Calculated properties

PBEsol gives orthorhombic GaFe$_2$ (Cmmm, No. 65) a volume per atom of 12.1 Å³/atom.
SevenNet-0 (machine-learned potential) predicts that trigonal Ga$_6$AsN$_5$ (P31m, No. 157) (+1.6% biaxial strain in the (0001) plane) has a volume per atom of 13.8 Å³/atom.
PW91 predicts that tetragonal AlNaSi (P4/nmm, No. 129) (remark: doubtful) has a density of states N(E) averaged over approximately E$_F$ ± 0.2 eV of 0.130 states/eV per atom.
PBE+U predicts that trigonal Cr$_2$TiNa$_6$F$_{18}$ (P321, No. 150) has an E$_{form}$ of -3.12 eV atom⁻¹.